DFT results

Compound & Case & Method & Remark & Dissociation energy into 2 separate interstitial H atoms 4.5 Å into amorphous Al2O3 (positive if bound), Fermi level at the valence band maximum of amorphous InGaZn4O7 [eV] & BE (positive if bound) vs. 2 separate interstitial H 4.5 Å into a-Al2O3, EF at the a-InGaZn4O7 gap centre [eV] & Dissociation energy into 2 separate interstitial H atoms 4.5 Å into amorphous Al2O3 (positive if bound), Fermi level at the conduction band minimum of amorphous InGaZn4O7 [eV] \\
\hline
an O vacancy with added 2 H near the interface of amorphous Al2O3 on amorphous InGaZn4O7 & 0.7 Å into the amorphous Al2O3 from interface 1 & DFT-r2SCAN & one site in one model; includes a wider rearrangement of the stack; a lower structure may be missing; the passivant doesn't stay bonded at the defect; not checked against measurements & -0.40 & -0.40 & -0.40 \\